DFT results

Calculations on GaAlAs2 (P-4m2) with Si on 6.25% of the Ga sites (6.8×10²⁰ cm⁻³) (ordered alloy, periodic array of neutral dopants, at the undoped r2SCAN lattice, no spin-orbit coupling) with TASK on r²SCAN geometries (remark: the same calculation in HSE06 missed its lab check) yield a theoretical change in the band gap (undoped host with as many electrons in jellium) of -0.017 eV.
With r²SCAN+rVV10, we obtain for one Ga atom adsorbed on a monolayer of h-BN a distance to the nearest N atom (at its lowest site) of 2.72 Å, a height above the clean surface's outermost atom (at its lowest site) of 2.78 Å, a Bader charge (at its lowest site) of 0.06 e and a magnitude of its Hirshfeld spin moment (at its lowest site) of 0.77 μB.
Calculations on the reaction SiH3CH3* → CH3* + SiH3* on Si-terminated Mo3Si(110) precovered with 7.4 CH3 per nm² (1.35 nm² cell) with optB88-vdW//rev-vdW-DF2 (remark: not checked against measurements; the layer rearranges into a higher form than its reference, and a lower one may exist; the layer rearranges into a lower form than its reference; the layer has a lower arrangement that the search missed) yield a reaction energy (each species adsorbed separately) of 0.56 eV.
With r²SCAN with half a core hole, we obtain for an O atom (neighbours Ga at 1.94 Å (which has 3 O), Ga at 1.94 Å (5 O), In at 2.12 Å (6 O); 3.54 Å from the defect) at an O vacancy (charge 0; the missing O was bonded to 3 Ga; nearest metals Ga at 1.9 Å, Ga at 2.2 Å, Ga at 2.4 Å, Ga at 2.6 Å and Ga at 3.9 Å) in amorphous InGaO_x (In/Ga = 1/5) (1 eV broadening, energy scale calibrated to ZnO's measured peak) (remark: not checked against measurements; a learned potential made the glass) a peak cross-section of the O K-edge absorption (1st of 3 peaks) of 0.82 Mb, a peak cross-section of the O K-edge absorption (2nd of 3 peaks) of 0.92 Mb and a peak cross-section of the O K-edge absorption (3rd of 3 peaks) of 1.08 Mb.
With PBEsol ΔSCF on r²SCAN+rVV10 geometries, we obtain for a C atom (in C2H6In; bonded to 3 H and In; one of 2 alike) of the adsorbed product of the step InMe3 → InMe2* + Me* on clean TiN(100) (coverage 0.86 per nm²) (remark: its lab check passed, but had no case like this; the product may have lower forms) a core-level C 1s binding energy (from the Fermi level, calibrated to one measured line) of 283.78 eV.
With DFT (r2SCAN), we obtain for an O atom (bonded to 1 In and 2 Ga; 3.31 Å from the defect) at interstitial H (charge -1; as a hydroxyl; nearest metals In at 2.3 Å, Ga at 2.5 Å, Ga at 2.6 Å, Ga at 2.7 Å and Zn at 3.0 Å) in amorphous mixed oxide of indium, gallium and zinc in the atomic proportions 2:3:1 (remark: such values missed their lab check; a learned potential made the glass; metals trap two of the electrons, and in HSE06 such forms are almost never as stable as charge +1; includes a lasting rearrangement of the glass) a quadrupole coupling C_Q of ¹⁷O of 5.79 MHz and a field-gradient asymmetry η of 0.40.
Calculations on the aqueous-phase H2O2 oxidation of the Si(OH)3-SiH(SiH3)2 cluster model of Si at its Si-Si bond (3 further explicit waters, etchant at 1 mol/L, multistep oxidation) with ωB97M-V/SMD//B3LYP-D4 (remark: this method missed its lab check) yield a gas-phase electronic part of the Gibbs energy barrier at 25 °C of -33.7 kJ/mol, a continuum solvation part of the Gibbs energy barrier at 25 °C of 72.3 kJ/mol, a zero-point part of the Gibbs energy barrier at 25 °C of 4.5 kJ/mol, a thermal enthalpy part of the Gibbs energy barrier at 25 °C of -4.6 kJ/mol and an entropic (-TΔS) part of the Gibbs energy barrier at 25 °C of 64.5 kJ/mol.
Calculations on Fe on Ti's site in rutile TiO2 (P42/mnm) (charge -1, spin 5/2, about D2h symmetry) with r²SCAN on HSE06 geometries yield a net spin on all the Fe atoms of 4.15 electrons, a net spin on all the O atoms of 0.70 electrons and a net spin on all the Ti atoms of 0.15 electrons.